{"compound": "Ba12Zn11PdZr2S28", "space_group": "Fmm2", "method": "DFT (r2SCAN)", "electron effective mass in the lightest direction [m_0]": 1.80, "largest principal value of the conduction-band effective mass tensor [m_0]": 18.92, "energy separation to the next conduction band at the CBM [eV]": 0.95, "smallest splitting between the lowest and next conduction bands near the conduction band minimum [eV]": 0.87, "energy separation between the CBM and the opposite-spin conduction band edge [eV]": 0.00, "lowest hole effective mass in any crystal direction [m_0]": 7.98}
{"compound": "Mg7Zn3O10", "space_group": "Pmmn, No. 59", "method": "a calculation of effective masses (r2SCAN on HSE06's structure, without spin-orbit coupling)", "electron effective mass in the lightest direction [m_0]": 0.34, "largest principal value of the conduction-band effective mass tensor [m_0]": 29.49, "electron density-of-states effective mass [m_0]": 0.56, "energy separation to the next conduction band at the CBM [eV]": 0.51, "smallest splitting between the lowest and next conduction bands near the conduction band minimum [eV]": 0.46, "energy separation between the CBM and the opposite-spin conduction band edge [eV]": 0.00}
{"compound": "Ba4Sn3O10", "space_group": "I4/mmm, No. 139", "method": "a calculation of effective masses (r2SCAN on HSE06's structure, without spin-orbit coupling)", "electron effective mass in the lightest direction [m_0]": 0.29, "largest principal value of the conduction-band effective mass tensor [m_0]": 0.76, "electron density-of-states effective mass [m_0]": 0.37, "energy separation to the next conduction band at the CBM [eV]": 1.57, "smallest splitting between the lowest and next conduction bands near the conduction band minimum [eV]": 1.27, "energy separation between the CBM and the opposite-spin conduction band edge [eV]": 0.00}
{"compound": "ZnBeS2", "space_group": "Pmn21, No. 31", "method": "DFT (r2SCAN)", "electron effective mass in the lightest direction [m_0]": 0.26, "largest principal value of the conduction-band effective mass tensor [m_0]": 0.90, "energy separation to the next conduction band at the CBM [eV]": 0.61, "smallest splitting between the lowest and next conduction bands near the conduction band minimum [eV]": 0.61, "energy separation between the CBM and the opposite-spin conduction band edge [eV]": 0.00, "lowest hole effective mass in any crystal direction [m_0]": 0.30}
{"compound": "Pb17BiTi6O36", "space_group": "Cm", "method": "r2SCAN+rVV10", "electron effective mass in the lightest direction [m_0]": 1.60, "energy separation to the next conduction band at the CBM [eV]": 0.65, "smallest splitting between the lowest and next conduction bands near the conduction band minimum [eV]": 0.65, "energy separation between the CBM and the opposite-spin conduction band edge [eV]": 0.00, "lowest hole effective mass in any crystal direction [m_0]": 4.47, "energy separation between the highest and second-highest valence bands at the VBM k-point [eV]": 0.06}
{"compound": "SrAlSbO", "space_group": "P63mc, No. 186", "method": "r2SCAN+rVV10", "electron effective mass in the lightest direction [m_0]": 0.20, "largest principal value of the conduction-band effective mass tensor [m_0]": 1.12, "energy separation to the next conduction band at the CBM [eV]": 0.48, "smallest splitting between the lowest and next conduction bands near the conduction band minimum [eV]": 0.25, "energy separation between the CBM and the opposite-spin conduction band edge [eV]": 0.00, "lowest hole effective mass in any crystal direction [m_0]": 0.39}
{"compound": "BeGa23Nb5PO48", "space_group": "Cm, No. 8", "method": "DFT (r2SCAN)", "electron effective mass in the lightest direction [m_0]": 1.86, "largest principal value of the conduction-band effective mass tensor [m_0]": 2.63, "energy separation to the next conduction band at the CBM [eV]": 0.18, "smallest splitting between the lowest and next conduction bands near the conduction band minimum [eV]": 0.06, "energy separation between the CBM and the opposite-spin conduction band edge [eV]": 0.01, "lowest hole effective mass in any crystal direction [m_0]": 11.47}
{"compound": "Ga3AlN4", "space_group": "Cmc21, No. 36", "method": "a calculation of effective masses (r2SCAN on HSE06's structure, without spin-orbit coupling)", "electron effective mass in the lightest direction [m_0]": 0.23, "largest principal value of the conduction-band effective mass tensor [m_0]": 0.24, "electron density-of-states effective mass [m_0]": 0.23, "energy separation to the next conduction band at the CBM [eV]": 2.35, "smallest splitting between the lowest and next conduction bands near the conduction band minimum [eV]": 2.24, "energy separation between the CBM and the opposite-spin conduction band edge [eV]": 0.00}